Formula  System  Method  Remark  Ground-state QTAIM charge of Hf [e]  Bader charge on core-ionised Hf, counting the hole's positive charge [e]
fluorinated (001)-oriented m-HfO₂ slab with 7.6 bridge-bonded F atoms per nm²  surface Hf atom (bonded to 4 O and 2 F, and to Cl of the adsorbate; 0.9 Å below the adsorbate-free surface's top heavy atom) beside reacted HCl (split into Cl (on Hf) and H (on O)), coverage 0.95 per nm²  r2SCAN on r2SCAN+rVV10 geometries  one of several forms of this termination; the surface is metastable, as it has a lower form; other products may be lower  2.67  2.80